Simulation summary

DFT-r2SCAN predicts that GaRhF6 (space group R32) has a ΔH$_f$ of -2.4 eV atom⁻¹.
r2SCAN+rVV10 predicts that ScMgGeP3 (space group R3m) has a ΔH$_f$ of -0.7 eV atom⁻¹.
DFT-r2SCAN gives La3 O6 Sc1 (space group R$\bar{3}$) a ΔH$_f$ of -3.7 eV atom⁻¹.
r2SCAN+U+rVV10 predicts that Co2 Ni1 O6 Sn1 (space group Pna2$_1$) has a ΔH$_f$ of -1.3 eV atom⁻¹.
DFT-r2SCAN gives B1 P1 Si2 (space group I$\bar{4}$2d) a ΔH$_f$ of -0.2 eV atom⁻¹.
r2SCAN+rVV10 gives Co3Ga2 (space group R-3m) a ΔH$_f$ of -0.2 eV atom⁻¹.
DFT-r2SCAN gives Cu3 O4 Zn1 (space group P4$_2$/mmc) a ΔH$_f$ of -0.9 eV atom⁻¹.
DFT-r2SCAN gives Ca1 Cu1 O3 Y1 (space group P2$_1$/m) a ΔH$_f$ of -2.8 eV atom⁻¹.